compound	case	functional	remark	log10 diffusion coefficient (cm²/s) of the defect with charge +2 at T = 100 °C
V_O defect in amorphous Ga-Zn oxide, Ga/Zn = 1/5	averaged over samples	HSE06 (relaxed in HSE06) + transition-state theory with r2SCAN prefactors	a learned potential made the glass; not checked against measurements	-22.5